* amorphous In-Zn oxide (In:Zn = 1:2), Zn atom (bonded to 3 O and 1 H; to 4 O without the defect; 1.86 Å from the defect) at an O vacancy holding one H (charge +1; as H on metal; the missing O was bonded to 4 Zn; nearest metals Zn at 1.9 Å, Zn at 1.9 Å, Zn at 2.0 Å, Zn at 2.5 Å and Zn at 3.5 Å): LAK on r2SCAN geometries (remark: such values missed their lab check; a learned potential made the glass) electric quadrupole interaction constant C_Q(⁶⁷Zn) -21.1 MHz
* MoOF4(ads) → MoF4(ads) + O(ads) on Mo(110) at a CH3 precoverage of 7.1 nm⁻², surface cell area 1.12 nm²: harmonic transition-state theory on RPBE//rev-vdW-DF2 (remark: the layer rearranges into a higher form than its reference, and a lower one may exist; may be too fast, as any rise to the separated fragments isn't counted; the reactant is unbound in this method, so this means little) log10(k_1/s⁻¹), forward step, T = 200 °C 8.7, log10(k_1/s⁻¹), forward step, T = 300 °C 9.4, log10(k_1/s⁻¹), forward step, T = 400 °C 9.8
* AlN (P63mc), N-site C at a full basal ⟨a⟩ screw dislocation, Burgers vector 1/3⟨11-20⟩, line along ⟨11-20⟩, core structure: shuffle set, in the middle of a six-membered ring, one defect per 12.4 Å of line: HSE06 on r2SCAN geometries (remark: the same calculation in r2SCAN missed its lab check in Si) binding energy to the dislocation in charge state -1 (positive = attractive) 0.76 eV, binding energy to the dislocation in charge state 0 (positive = attractive) 1.42 eV
* an O vacancy with added H near the interface of Al2SiO5 on GaN(0001), 0.8 Å into the amorphous Al2SiO5 from interface 1, the Ga face, (0001), of GaN against Al2SiO5: hybrid DFT (HSE06) (remark: one site in one model; a lower structure may be missing; the passivant doesn't stay bonded at the defect; not checked against measurements) E_b,H (positive if bound) w.r.t. interstitial H 2.8 Å into amorphous Al2SiO5 at E_F = E_V(GaN) -0.78 eV, hydrogen binding energy relative to the interstitial 2.8 Å inside amorphous Al2SiO5, with the Fermi level at the middle of the GaN band gap (positive if bound) -0.78 eV